- InGaZnO4 (space group P2/m), Mg_Zn-H_i complex, Ga and Zn ordered in rows, charge +1, C1 symmetry, local vibrational mode: the 3rd highest of 3, a bend or wag of H across its bond to O: r2SCAN (remark: may lie within the host's longitudinal optical band) ω_harm 707 cm^-1
- nickel-doped HfO2 in the polar Pca2_1 phase, Ni on 9.38% of cation sites with compensating V_O on 4.69% of O sites, stress-free, one quasi-random Hf29Ni3O61 cell, uniform polarization reversal with oxygen crossing the cation planes, through Pbcm: HSE06 on r²SCAN+rVV10 geometries (remark: not checked against measurements) polarization reversal barrier 192.5 meV per formula unit